Calculated properties

cubic Y₂O₃, substitutional Bi impurity at the Y site, charge +2, on the Y site with 6 O at 2.28 Å, atom: O with 1 Bi at 2.14 Å and 3 Y at 2.32 to 2.42 Å, 2.1 Å from the defect | r²SCAN ΔSCF (remark: such values missed their lab check) | ΔBE(O 1s) vs. defect-free bulk 1.17 eV | initial-state component of the oxygen 1s XPS chemical shift, referenced to the defect-free host 1.55 eV | screening contribution to the O 1s binding-energy shift with respect to the pristine crystal -0.38 eV
H-terminated Ge(110) (apart from the reaction site), band of the Ge-H stretch of GeH bonded to three Ge (2 modes per cell) at the reacting site after the step B2H6(g) → BH3* + BH3(g) (at two bonded surface atoms (bare Ge and bare Ge)), supercell cross-section 1.4 nm² | r²SCAN+rVV10 (remark: not checked against measurements; the product may have lower forms) | infrared band strength per cell for out-of-plane polarisation 23 km/mol
Nb₄N₃ (I4/mmm, tetragonal), interstitial vanadium atom | RPBE on r²SCAN geometries (remark: not checked against measurements) | heat of solution of V from bulk vanadium 4.99 eV
Si0.5Ge0.5(100)-(2×1), with one Cl on each dimer atom, etch step H(g) → H (on the site's neighbour Ge), with the surface's Si-Ge parted (the first reaction of H• near the Si-Ge back bond of (*Ge)2SiCl2; once the site has reacted with 1 Cl2), near the site: one Ge that starts bonded to Si at 2.37, Si at 2.39, Si at 2.42 and Ge at 2.47 Å, 1.22 nm² cell | HSE06-D3(BJ)//r²SCAN+rVV10 (remark: this method missed its lab check on barriers; another bond may react more easily; includes the strain of a crowded layer; one random arrangement of the alloy; semilocal DFT tends to lower or remove radicals' barriers; the saddle may be that of another motion) | ΔE‡ relative to the adsorbed reactants 0.08 eV | barrier height relative to the separated reactants 0.05 eV | ΔE‡_rev 1.08 eV | effective activation energy Ea,eff (greatest rise from any state to any later state) 0.08 eV
amorphous InGaZnO_x (In/Ga/Zn molar ratio 2/1/3), O atom (neighbours Zn at 1.91 Å (which has 4 O), Zn at 1.92 Å (4 O), Zn at 1.98 Å (4 O), Zn at 2.07 Å (4 O)), defect-free, melt-quenched sample 4, broadened by 1 eV, energy scale aligned to the experimental peak of ZnO | LAK with a full core hole on r²SCAN geometries (remark: such values missed their lab check; a learned potential made the glass) | O K-edge XANES onset energy at σ = 0.25 Mb 531.88 eV | spectral centroid Ec of the oxygen K-edge absorption in the range 528 to 548 eV 538.65 eV | oxygen K-edge absorption peak energy (1st of 2 peaks) 534.9 eV | absorption peak position E_peak at the O K edge (peak 2 of 2) 536.9 eV
Ta (Im3̄m, cubic), Ta interstitial at a ⟨100⟩ edge dislocation, ⟨100⟩(011) slip system, dislocation line along ⟨011⟩, one defect every 9.3 Å along the dislocation | RPBE on PBEsol geometries (remark: the same calculation in r2SCAN missed its lab check; may not be converged with the cell's size) | defect–dislocation interaction energy, with attraction counted as positive 5.04 eV
amorphous Ga-Zn oxide (Ga:Zn = 1:1), O atom (bonded to 1 Ga and 2 Zn at 1.81 to 1.98 Å) (the higher in coupling of 2 such), defect-free, quenched sample 5 | DFT (r2SCAN) (remark: such values missed their lab check; a learned potential made the glass) | C_Q(¹⁷O) 5.26 MHz | EFG tensor asymmetry 0.13
MgO, substitutional Sc impurity at the Mg site, charge 0, spin 1/2, about D4h symmetry, nucleus: O with 6 Mg at 2.09 to 2.11 Å, 4.71 Å from the atom with the most spin, mean of 8 alike | PBEsol on HSE06 geometries (remark: not a gapped ground state in this method) | isotropic ¹⁷O hyperfine constant A_iso -15.2 MHz | anisotropic part b of the ¹⁷O hyperfine interaction (A∥ = a_iso + 2b) -0.09 MHz | CQ(¹⁷O) 0.09 MHz | N↑ − N↓ in the atom's Voronoi cell 0.003 electrons
amorphous Ga₂O₃, O vacancy holding one H (charge 0; as H on metal; the missing O was bonded to 3 Ga; nearest metals Ga at 1.8 Å, Ga at 2.3 Å, Ga at 2.8 Å, Ga at 3.1 Å and Ga at 3.6 Å) | HSE06 on r²SCAN geometries (remark: not checked against measurements; a learned potential made the glass; this form is never the stable one in HSE06) | square root of the second central moment of the full EPR spectrum due to In, Ga and H hyperfine interactions 154.3 mT | square root of the second central moment of the full EPR spectrum due to In, Ga and H hyperfine interactions without the nucleus contributing most 9.8 mT | spin participation ratio (as a fraction of a cell of about 180 atoms) 0.020
shorted FeCAP made of (111)-oriented Pca21 Hf₀.₅Zr₀.₅O₂ and Ru(0001) electrodes, 6 cation planes thick, ordered alloy, hcp Ru strained to fit the film, abrupt single-domain model, polarization counted from cubic fluorite, with Mo in place of all the outermost cations and 1 O added for each outermost cation at its top interface, polarized away from the top interface | PBEsol on r²SCAN+rVV10 geometries (remark: the same calculation in HSE06 missed its lab check) | electron barrier height for polarization directed away from the interface 2.17 eV | electron SBH at the interface on the head side of the polarization vector 1.82 eV | hole SBH at the interface on the tail side of the polarization vector 1.86 eV | depth of the valence-band maximum below the electrode Fermi level (P toward the interface) 2.21 eV
homogeneous gas reaction MoO₂Br₂ + SiHCl → MoO₂(SiHBrCl)Br (bond insertion) | transition-state theory with Eckart tunneling on PW6B95-D3(BJ)//ωB97X-D3(BJ) (remark: the same calculation in ωB97M-V missed its lab check on rates; in ωB97M-V at 300 °C it's limited by collisions, so only an upper bound; overstated, as the saddle lies below the reactants; may be far slower at low pressure) | log10 rate constant (cm3 molecule-1 s-1, 100 °C, high-P limit) -9.5 | log10 rate constant (cm3 molecule-1 s-1, 200 °C, high-P limit) -9.5 | log10 rate constant (cm3 molecule-1 s-1, 300 °C, high-P limit) -9.4 | log10 rate constant (cm3 molecule-1 s-1, 400 °C, high-P limit) -9.4
amorphous In-Ga oxide (In:Ga = 1:5), H atom (neighbours Ga at 1.64 Å (which has 3 O), Ga at 1.79 Å (4 O); nearest O at 2.49 and 2.70 Å) at an O vacancy holding one H (charge +1; as H on metal; the missing O was bonded to 1 In and 2 Ga; nearest metals Ga at 1.7 Å, Ga at 1.8 Å, In at 2.6 Å, Ga at 3.3 Å and In at 3.7 Å) | LAK on r²SCAN geometries (remark: such values missed their lab check, which had only other elements; a learned potential made the glass) | NQCC C_Q for ²H 0.103 MHz | EFG tensor asymmetry 0.03